Computed values

With HSE06, we obtain for Ta2Co3Cu (R-3m) (+6.75% shear strain between [0001] and [1-100]) a density of states N(E) averaged over approximately E_F ± 0.2 eV of 0.404 states/eV per atom, an E(ε) − E(0) of 20.90 meV atom⁻¹ and a shearing stress of 7.853 GPa.
With vdW-DF3-opt1, we obtain for La4AsPI4 (C2/m) a density of states N(E) averaged over approximately E_F ± 0.2 eV of 0.348 states/eV per atom.
Calculations on MnCo5Pd2 (I4/mmm) with PBEsol yield a density of states N(E) averaged over approximately E_F ± 0.2 eV of 1.109 states/eV per atom, a spin polarization P close to the Fermi level of -45.59 %, a VRH shear modulus G of 99.85 GPa, an E_VRH of 257.0 GPa, an elastic constant C11 of 369.8 GPa and an elastic constant C12 of 82.41 GPa.
Calculations on BaAuGe3 (I4mm) (on the lattice of BaIrGe3) with MS2 yield a density of states N(E) averaged over approximately E_F ± 0.2 eV of 0.221 states/eV per atom.
Calculations on PbGe3 (R-3m) with PBEsol+SOC yield a density of states N(E) averaged over approximately E_F ± 0.2 eV of 0.135 states/eV per atom.
With r2SCAN, we obtain for YNi3Cu2 (P6/mmm) (+1.5% biaxial strain in the (0001) plane, other dimensions held) a density of states N(E) averaged over approximately E_F ± 0.2 eV of 0.678 states/eV per atom, an E(ε) − E(0) of 6.319 meV atom⁻¹ and a mean in-plane stress σ_∥ (positive = tensile) of 4.729 GPa.
With LDA, we obtain for ordered K1.5Rb0.5InSb (Pm) (on the lattice of K3RbAg2Sb2) a density of states N(E) averaged over approximately E_F ± 0.2 eV of 0.475 states/eV per atom.
Calculations on WTi3N4 (Pmm2) with LDA+SOC yield a density of states N(E) averaged over approximately E_F ± 0.2 eV of 0.729 states/eV per atom and a maximum local spin moment of 0.000 Bohr magnetons.
Calculations on VNi2Si2 (I4/mmm) (on the lattice of TaNi2Si2) with HSE06 yield a density of states N(E) averaged over approximately E_F ± 0.2 eV of 0.260 states/eV per atom, a spin polarization P close to the Fermi level of -48.30 % and a maximum local spin moment of 1.688 Bohr magnetons.
Calculations on Pd3Cd (Pm-3m) with vdW-DF3-opt1 yield a density of states N(E) averaged over approximately E_F ± 0.2 eV of 0.959 states/eV per atom.
Calculations on AgInS2 (R-3m) with WC yield a density of states N(E) averaged over approximately E_F ± 0.2 eV of 0.200 states/eV per atom and an average Fermi velocity of 3.469 10⁵ m/s.
With TM, we obtain for ordered Mo0.5W1.5Ta (Amm2) a density of states N(E) averaged over approximately E_F ± 0.2 eV of 0.446 states/eV per atom.
With r2SCAN-L, we obtain for NiCu2Sn2 (P-6m2) a density of states N(E) averaged over approximately E_F ± 0.2 eV of 0.276 states/eV per atom.
Calculations on GaAl2BSb4 (R3m) with WC yield a density of states N(E) averaged over approximately E_F ± 0.2 eV of 0.034 states/eV per atom.
Calculations on VZn3 (Pm-3m) with PBEsol yield a density of states N(E) averaged over approximately E_F ± 0.2 eV of 0.474 states/eV per atom and an average Fermi velocity of 3.751 10⁵ m/s.
With LDA, we obtain for delta1-molybdenum mononitride a density of states N(E) averaged over approximately E_F ± 0.2 eV of 0.517 states/eV per atom and an average Fermi velocity of 6.524 10⁵ m/s.